First-principles data

interstitial H near the interface of amorphous HfO2 on monolayer WSe2, 6.7 Å into the amorphous HfO2 from interface 2, bonded to 1 O at charge +1, bonded to 2 Hf at charge -1 by HSE06+D3(BJ) (remark: one site in one model; this method missed its lab check) → energy separation from the monolayer WSe2 VBM up to the (+1/-1) transition level 1.42 eV, transition level below conduction band of monolayer WSe2 (+1/-1) 0.33 eV, +1/-1 CTL referenced to the VBM of amorphous HfO2 3.73 eV, Ec − E(+1/-1), amorphous HfO2 1.82 eV